According to GGA-PBE, Fe2CoNiB4 (Pm) (-0.5% biaxial strain in the (100) plane) has a magnetization M of 0.16 μ_B/atom.

According to SevenNet-l3i5 (machine-learned potential), WMoN₂ (P-3m1) (remark: without LO-TO splitting) has an ω_max(Γ) of 442 cm⁻¹.

At the r2SCAN+SOC level, W₂NbCrN₄ (P3m1) (biaxially strained by -1% in the (0001) plane) shows a N(E) within ~0.4 eV of E_F of 0.450 states/eV per atom.

At the GGA-PBEsol level, a nanosheet of zirconium ditelluride (uniaxial strain of +1% parallel to the shortest primitive vector) shows a N(E) within ~0.2 eV of E_F of 0.333 states/eV per atom, an energy difference ΔE with respect to the unstrained lattice of 0.592 meV atom⁻¹ and an in-plane uniaxial stress (+ tensile, − compressive) of 0.464 N/m.

At the GGA-PBEsol level, InY₂AlN₄ (P3m1) (biaxially strained by -0.5% in the (0001) plane) shows an a of 3.579 Å, a c of 11.05 Å, a mass density of 5.087 g/cm^3, a mean distance to the closest neighbouring atom of 2.081 Å, a shortest In–X distance (X in the first shell) of 2.167 Å and a d_max from In to its first coordination shell of 2.170 Å.

According to r²SCAN, SbGaAs₂ (P-4m2) has a theoretical E_gap of 0.00 eV.

At the GGA-PBEsol level, Pb₂ZrTaO₆ (P4/mmm) (external pressure of 4 GPa) shows a N(E) within ~0.2 eV of E_F of 0.426 states/eV per atom.

According to GGA-PBEsol, rhodium aluminide (P-6m2) (using the RhCo cell parameters) has a theoretical E_gap of 0.00 eV.

According to SevenNet-0 (machine-learned potential), NiAs-type manganese(II) telluride (under biaxial strain of +2.4% in the (0001) plane, other dimensions fixed) (remark: doubtful: it relaxed to a cell whose proportions differ from the given one's by over 8%) has an energy difference ΔE with respect to the unstrained lattice of 9.524 meV atom⁻¹ and an average in-plane stress (tensile positive) of 2.650 GPa.

According to r²SCAN, a nanosheet of GeBiInTe₄ (remark: doubtful) has an electron affinity (EA) of 4.94 eV.

At the LAK level, IrMn (P4/mmm) (+3% uniaxial strain along [110]) (remark: doubtful) shows a magnetization M of 1.56 μ_B/atom.

At the MACE-MPA-0 (machine-learned potential) level, Fe₃IrPt₃Ni (P2/m) shows a softest optical mode frequency at q = 0 (negative if unstable) of 45.89 cm⁻¹.

At the GGA-PBEsol level, Pt₂Pd₂GeSn (Pmmm) shows an average volume per atom of 17.6 Å^3/atom.

At the GGA-PBE level, Ta (Fm-3m) shows a N(E) within ~0.2 eV of E_F of 1.230 states/eV per atom, a Fermi velocity averaged over the Fermi surface of 5.502 10⁵ m/s and an energy relative to the body-centred cubic (bcc) structure of 237.6 meV atom⁻¹.

According to GGA-PBEsol, Zn₂Ga₃AlO₈ (R-3m) (under biaxial strain of +1.5% in the (0001) plane, other dimensions fixed) has a CBM effective mass of 0.25 mₑ.

According to GGA-PBE, ScInSiGeO7 (P1) (+1.2% biaxial strain in the (001) plane) has a theoretical E_g (direct) of 3.303 eV.

According to PBE+D3, BaTl2 (P6/mmm) has an average volume per atom of 35.2 Å^3/atom.

At the PET-OMat-S (machine-learned potential) level, PtCuSn₂ (P-3m1) (remark: without LO-TO splitting) shows an ω_max(Γ) of 217 cm⁻¹.

At the PET-OMat-S (machine-learned potential) level, Y3AlIn2N6 (P31m) shows a bulk modulus B of 118 GPa.

According to GGA-PBE, WMoO₄ (P-3m1) has a hole effective mass (harmonic mean over directions) of 0.540 mₑ.

According to r²SCAN, hafnium titanate (C2/m) has a hole effective mass (harmonic mean over directions) of 3.335 mₑ.

At the r²SCAN level, a sheet of Ta2W2S4Te3Se (remark: doubtful) shows a WF of 5.67 eV.

At the SevenNet-l3i5 (machine-learned potential) level, InAlMgO₄ (R3m) shows an average volume per atom of 11.5 Å^3/atom.

According to r2SCAN+rVV10, LiNiP₂O₇ (C2) has a maximum local spin moment of 0.979 μB.

According to rev-vdW-DF2, Mo₂SeTe₃ (P3m1) (external pressure of 4 GPa) has an a of 3.419 Å, a c of 13.22 Å, a mass density of 8.109 g/cm^3, a mean distance to the closest neighbouring atom of 2.652 Å, a shortest Te–X distance (X in the first shell) of 2.700 Å and a d_max from Te to its first coordination shell of 2.712 Å.

At the GGA-PBEsol level, HfNbTi₂O₈ (Cmm2) (shear strain of +3% between the [100] and [001] directions) shows a maximum local spin moment of 0.219 μB, an energy difference ΔE with respect to the unstrained lattice of 3.653 meV atom⁻¹ and a shearing stress (τ) of 3.464 GPa.

According to GGA-PBEsol, BeGeBi2 (R3m) has a formation energy from the elements of 0.34 eV per atom.

At the r²SCAN level, PdNiGe₂ (Pmn2₁) (under biaxial strain of +2.25% in the (001) plane, other dimensions fixed) shows a N(E) within ~0.2 eV of E_F of 0.312 states/eV per atom, an energy difference ΔE with respect to the unstrained lattice of 13.72 meV atom⁻¹ and an average in-plane stress (tensile positive) of 6.411 GPa.

At the PBE+U level, Bi₂MnFeO₆ (P2₁/c) shows an a of 5.480 Å, a b-axis lattice constant of 5.894 Å, a c of 9.451 Å and an interaxial angle β in the conventional cell of 125.3 degrees.

According to LDA, a nanosheet of cerium tritelluride (biaxially strained in plane by -1%) has a WF of 4.74 eV.

At the GGA-PBEsol level, Cd2Hg4S3Te3 (P3m1) shows a theoretical E_gap of 0.00 eV.

At the PBE0@PBE level, CdZn₅O₆ (Cm) shows a theoretical E_gap of 2.74 eV.